Computed values

Within DFT-r2SCAN, orthorhombic TiCoRhCu (No. 47) is found to have a plasma frequency of 3.72 eV, a rms Fermi velocity of 4.34 ×10⁵ m/s, a resistivity times mean free path of 16.6 ×10⁻¹⁶ Ω m², a lowest plasma frequency of 2.89 eV, a highest plasma frequency of 4.20 eV and a resistivity times mean free path along best axis of 12.8 ×10⁻¹⁶ Ω m².
Within r2SCAN+rVV10, triclinic C$_{10}$H$_{13}$AgO$_2$S$_2$ (No. 2) is found to have an elastic constant (C44) of 8.3 GPa, an elastic constant (C55) of 4.9 GPa, an elastic constant (C66) of 5.3 GPa, an elastic constant (C14) of -3.6 GPa, an elastic constant (C15) of -1.3 GPa and an elastic constant (C16) of 1.6 GPa.
trigonal PbThI$_6$ (No. 163) was studied in r2SCAN+rVV10, where its distance to the next valence band equals 0.21 eV.
orthorhombic Ag$_4$Au$_8$Si (No. 25) was studied in DFT-r2SCAN, where its volume equals 18 Å³ per atom.
Mg6AgSn (P-6m2) was studied in DFT-r2SCAN, where its formation energy equals -0.1 eV per atom.
Within r2SCAN+U+rVV10, orthorhombic trivanadium heptoxide (No. 59) is found to have a nearest neighbours (V–O) of 1.58 Å.
trigonal Y$_3$Cu$_2$Au (No. 164) was studied in DFT-r2SCAN, where its nearest neighbours (Y–Cu) equals 2.94 Å and its nearest neighbours (Y–Au) equals 3.04 Å.
AgGaGeSe4 (I-4) was studied in r2SCAN+rVV10, where its elastic constant (C16) equals -0.5 GPa.
orthorhombic LaAuSnTe$_3$ (No. 63) was studied in r2SCAN+rVV10, where its electron mass (along b) equals 0.31 m_e, its electron mass (along a) equals 0.38 m_e and its electron mass (along c) equals 0.39 m_e.
Within DFT-HSE06, orthorhombic CsK$_2$BSe$_3$ (No. 59) is found to have a computed band gap of 3.0 eV.
hexagonal Sr$_2$Au$_3$Sn$_6$ (No. 189) was studied in DFT-r2SCAN, where its states at the Fermi level equals 0.35 per eV per atom.
cubic NiRh$_7$ (No. 225) was studied in DFT-r2SCAN, where its interband ε2 (0.5 eV) equals 122, its interband ε2 (0.75 eV) equals 76, its interband ε2 (1 eV) equals 60, its interband ε2 (1.25 eV) equals 50, its interband ε2 (1.5 eV) equals 45 and its interband ε2 (2 eV) equals 27.
Within r2SCAN+U, PbMgFe2O6 (R3) is found to have a hole mass (in the ab plane) of 2.1 m_e and a hole mass (along c) of 3.1 m_e.
Within r2SCAN+rVV10, orthorhombic europium dichloride (No. 62) is found to have a magnetisation of 1.11 T.
monoclinic Ag$_8$Zn$_3$Ga$_2$ (No. 12) was studied in DFT-r2SCAN, where its electrons per atom (filled shells, Ga 4p) equals 3.0 and its band centre from the Fermi level (filled shells, Ga 4p) equals -3.16 eV.
triclinic La$_3$IrAg (No. 2) was studied in DFT-r2SCAN, where its electrons per atom (filled shells, La 5d) equals 2.2, its band centre from the Fermi level (filled shells, La 5d) equals -1.84 eV, its electrons per atom (filled shells, La 4f) equals 0.2, its band centre from the Fermi level (filled shells, La 4f) equals -1.97 eV, its electrons per atom (filled shells, Ir 5d) equals 7.9 and its band centre from the Fermi level (filled shells, Ir 5d) equals -2.88 eV.